Calculated properties

Within r2SCAN, hexagonal HfNb3Al2C2 (P6_3/mmc) is found to have a volume of 15.0 Å³/atom.
the monoclinic Sc6Zr2N (010) surface (C2/c) was studied in r2SCAN (remark: on (010), O next to Sc, H to Sc and Zr), where its energy of H2O's fragments side by side in r2SCAN equals -3.69 eV.